Simulation summary

formula; space group; system; functional; result
Nb4NiAs; P4/mcc; -; r2SCAN; "unit-cell edge length a 6.226 Å; c 5.050 Å"
InAl3As2Sb2; Cmm2; Cd-for-Al substitution (Cd_Al) (site 1 of 2), 1 out of 12; r2SCAN; "unit-cell edge length a 8.534 Å; b lattice parameter 8.551 Å; c 6.055 Å; mean dopant–neighbour distance over the 4 closest atoms 2.712 Å; lattice volume change on a per-atom basis 1.015 %"
AuSnSbTe3; P21/m; -; PBEsol; "unit-cell edge length a 8.363 Å; b lattice parameter 4.282 Å; c 9.869 Å"
Si7Ge3Sn4; P1; Ga-for-Sn substitution (Ga_Sn) (next to 1 Si and 3 Sn), 1 out of 8; r2SCAN; "unit-cell edge length a 4.004 Å; b lattice parameter 5.781 Å; c 14.88 Å; mean dopant–neighbour distance over the 4 closest atoms 2.565 Å; lattice volume change on a per-atom basis -1.730 %"